Calculated properties

crystal & space group & system & theory & remark & formation enthalpy [eV] \\
\hline
La2Au4InGa3 & P-4m2 & neutral Au vacancy (site 3 of 3), 30-atom cell, from the pure elements & DFT (PBEsol) & - & 1.43 \\
La2Ir4Sn3Ge & P-4m2 & neutral Ir vacancy (site 3 of 3), 30-atom cell, from the pure elements & DFT (r2SCAN) & - & 0.86 \\
CuWTi$_{2}$ & P4/mmm & neutral vacant titanium site, 32-site supercell, all Δμ = 0 relative to the elemental phases & BEEF-vdW & doubtful: it includes the strain energy of another functional's geometry & 2.94 \\
SrAu4Zn6 & P-6m2 & neutral Zn-on-Au antisite (8-fold site), 33-atom cell, from the pure elements & SevenNet-l3i5 (machine-learned potential) & - & 0.49 \\
BaIn2Sb & P4mm & neutral In vacancy, 32-atom cell, from the pure elements & DFT (r2SCAN) & - & 0.46 \\
CoRuLaB$_{2}$ & I-4m2 & neutral vacant lanthanum site, 25-site supercell, all Δμ = 0 relative to the elemental phases & BLYP & doubtful: it includes the strain energy of another functional's geometry & 2.71 \\
Cu$_{8}$YMg$_{3}$ & P1 & neutral magnesium on the copper site (site 1 of 4), 36-site supercell, all Δμ = 0 relative to the elemental phases & DFT (r2SCAN) & - & 0.71 \\
AlGa$_{7}$As$_{7}$Sb & R3m & neutral antimony on the arsenic site (site 3 of 7), 48-site supercell, all Δμ = 0 relative to the elemental phases & SevenNet-0+D3(BJ) (machine-learned potential) & - & 0.68 \\
Sn$_{3}$ZrS$_{7}$Se & P1 & neutral vacant sulfur site (site 6 of 7), 24-site supercell, all Δμ = 0 relative to the elemental phases & DFT-LDA & doubtful: it includes the strain energy of another functional's geometry & 1.63 \\
Al$_{8}$HfSc$_{3}$ & Cm & neutral vacant scandium site (next to 12 Al, 1 Hf and 3 Sc), 36-site supercell, all Δμ = 0 relative to the elemental phases & BLYP & doubtful: it includes the strain energy of another functional's geometry & 1.94 \\
Rh$_{3}$V & P6$_{3}$/mmc & neutral rhodium on the vanadium site, 24-site supercell, μ_V at the V-rich limit & MACE-MPA-0 (machine-learned potential) & - & 2.11 \\
Al$_{4}$Pt$_{2}$Co & R-3m & neutral vacant platinum site, 28-site supercell, all Δμ = 0 relative to the elemental phases & hybrid DFT (HSE06) & doubtful: it includes the strain energy of another functional's geometry & 3.98 \\